Computed values

At the vdW-DF level, Ta2NbOs3Rh6 (C2/m) (remark: doubtful: it includes the strain energy of another functional's geometry) shows an energy of mixing from TaOsRh2 and NbOsRh2 in the P4/mmm structure of -0.090 meV/atom.